Calculated properties

- Ca₂TiO₄ [Pbca, no. 61], (0 1 0) surface plane: DFT-r2SCAN surface energy per unit area 1.0 J m-2
- CaCu₄Au₃O₁₂ [Im-3, no. 204], (1 1 1) surface plane: DFT-r2SCAN surface energy per unit area 1.4 J m-2
- CuNbO₃ [C2/m, no. 12], (3 1 0) surface plane: r2SCAN+U surface energy per unit area 0.7 J m-2
- stannite-type Cu₂ZnGeS₄, (1 1 2) surface plane: DFT-r2SCAN (remark: may be polar) surface energy per unit area 0.6 J m-2
- pyrochlore Y₂Hf₂O₇, (1 1 1) surface plane: DFT-r2SCAN (remark: may be polar) surface energy per unit area 1.6 J m-2
- NaAg₂Mg₂Ga₃S₈ [P2, no. 3], (1 0 1) surface plane: DFT-r2SCAN surface energy per unit area 0.6 J m-2
- Sc₃B₅Bi [P-3m1, no. 164], (0001) surface plane: DFT-r2SCAN surface energy per unit area 0.1 J m-2
- TeO₂ [P2₁2₁2₁, no. 19], (0 0 1) surface plane: r2SCAN+rVV10 surface energy per unit area 0.6 J m-2